DFT results

At the r2SCAN level, ordered V<sub>2</sub>W<sub>2.5</sub>Mo<sub>0.5</sub> [C2/m, no. 12] shows a first-neighbor distance r(V–W) of 2.63 Å and a first-neighbor distance r(W–Mo) of 2.66 Å.
At the r²SCAN+rVV10 level, AgCuIn2Se4 [I-4] shows a first-neighbor distance r(Cu–Se) of 2.41 Å, a first-neighbor distance r(In–Se) of 2.60 Å and a first-neighbor distance r(Ag–Se) of 2.62 Å.
According to r2SCAN, Ca<sub>3</sub>ScNi<sub>8</sub> [R3m, no. 160] has a distance between nearest nickel atoms of 2.44 Å, a first-neighbor distance r(Sc–Ni) of 2.86 Å and a first-neighbor distance r(Ca–Ni) of 2.87 Å.
At the r2SCAN level, VRe [Pm-3m, no. 221] shows a first-neighbor distance r(V–Re) of 2.62 Å.
At the r2SCAN level, AuNbS<sub>2</sub> [P-6m2, no. 187] shows a first-neighbor distance r(Au–S) of 2.32 Å and a first-neighbor distance r(Nb–S) of 2.47 Å.
At the r²SCAN+rVV10 level, BaSiTe<sub>3</sub> [P-1, no. 2] shows a first-neighbor distance r(Si–Te) of 2.46 Å and a first-neighbor distance r(Ba–Te) of 3.53 Å.
At the r2SCAN level, monoclinic Pt3CuB (platinum copper boride) [C2/m] shows a first-neighbor distance r(Pt–B) of 2.13 Å and a distance between nearest copper atoms of 2.58 Å.
At the r²SCAN+U level, Cu<sub>3</sub>Co(OH)<sub>6</sub>Cl<sub>2</sub> [C2/m, no. 12] shows a first-neighbor distance r(O–H) of 0.98 Å, a first-neighbor distance r(Cu–O) of 1.97 Å, a first-neighbor distance r(Co–O) of 2.11 Å and a first-neighbor distance r(H–Cl) of 2.11 Å.
At the r2SCAN level, EuSn<sub>3</sub> [Pm-3m, no. 221] shows a first-neighbor distance r(Eu–Sn) of 3.36 Å.
At the r2SCAN level, NaAg2AlF8 [C2/m] shows a first-neighbor distance r(Al–F) of 1.81 Å, a first-neighbor distance r(Ag–F) of 2.03 Å and a first-neighbor distance r(Na–F) of 2.20 Å.
At the r2SCAN level, Y3Pt2Au [Cmmm] shows a first-neighbor distance r(Y–Pt) of 3.01 Å and a first-neighbor distance r(Y–Au) of 3.05 Å.
According to r2SCAN, TaNb<sub>3</sub>W<sub>2</sub>Mo<sub>6</sub> [Immm, no. 71] has a first-neighbor distance r(Nb–Mo) of 2.74 Å, a first-neighbor distance r(W–Mo) of 2.74 Å and a first-neighbor distance r(Ta–Mo) of 2.76 Å.
At the r2SCAN level, Ti2VNi12Al [P-6m2] shows a distance between nearest nickel atoms of 2.43 Å, a first-neighbor distance r(V–Ni) of 2.47 Å, a first-neighbor distance r(Ni–Al) of 2.51 Å and a first-neighbor distance r(Ti–Ni) of 2.51 Å.
At the r2SCAN level, lithium copper fluorosulfate (LiCu(SO<sub>4</sub>)F) [C2/c, no. 15] shows a first-neighbor distance r(S–O) of 1.45 Å, a first-neighbor distance r(Cu–F) of 1.89 Å and a first-neighbor distance r(Li–F) of 1.89 Å.
At the r²SCAN+U level, LiGe2VO6 [P21/c] shows a first-neighbor distance r(Ge–O) of 1.71 Å, a first-neighbor distance r(V–O) of 1.92 Å and a first-neighbor distance r(Li–O) of 2.06 Å.
At the r²SCAN+U level, Li2CuRuF8 [Cmmm] shows a first-neighbor distance r(Cu–F) of 1.85 Å, a first-neighbor distance r(Ru–F) of 1.87 Å and a first-neighbor distance r(Li–F) of 1.93 Å.
According to r2SCAN, Ca<sub>6</sub>Ag<sub>3</sub>Si<sub>5</sub> [Cm, no. 8] has a distance between nearest silicon atoms of 2.42 Å, a first-neighbor distance r(Ag–Si) of 2.56 Å, a first-neighbor distance r(Ca–Ag) of 3.05 Å and a first-neighbor distance r(Ca–Si) of 3.06 Å.
At the r2SCAN level, Y<sub>2</sub>Pd<sub>4</sub>InSn<sub>3</sub> [P-4m2, no. 115] shows a first-neighbor distance r(Pd–Sn) of 2.55 Å, a first-neighbor distance r(Pd–In) of 2.69 Å and a first-neighbor distance r(Y–Sn) of 3.36 Å.
At the r2SCAN level, Ba2AlSn3 [Cm] shows a first-neighbor distance r(Al–Sn) of 2.75 Å, a distance between nearest tin atoms of 2.91 Å and a first-neighbor distance r(Ba–Sn) of 3.48 Å.
According to r²SCAN+rVV10, C<sub>30</sub>H<sub>34</sub>O<sub>8</sub> [P-1, no. 2] has a first-neighbor distance r(C–H) of 1.08 Å, a first-neighbor distance r(C–O) of 1.35 Å and a distance between nearest carbon atoms of 1.36 Å.
According to r2SCAN, K<sub>2</sub>LaPuO<sub>4</sub> [P2/m, no. 10] has a first-neighbor distance r(Pu–O) of 2.38 Å, a first-neighbor distance r(La–O) of 2.45 Å and a first-neighbor distance r(K–O) of 2.81 Å.
According to r2SCAN, K2Pt3US6 [Fmmm] has a first-neighbor distance r(Pt–S) of 2.35 Å, a first-neighbor distance r(U–S) of 2.74 Å and a first-neighbor distance r(K–S) of 3.22 Å.
According to r2SCAN, Y3ScSi2 [Immm] has a first-neighbor distance r(Sc–Si) of 2.95 Å and a first-neighbor distance r(Y–Si) of 2.98 Å.
At the r2SCAN level, La<sub>2</sub>Ni<sub>3</sub>As<sub>4</sub> [P-4m2, no. 115] shows a first-neighbor distance r(Ni–As) of 2.35 Å and a first-neighbor distance r(La–Ni) of 3.10 Å.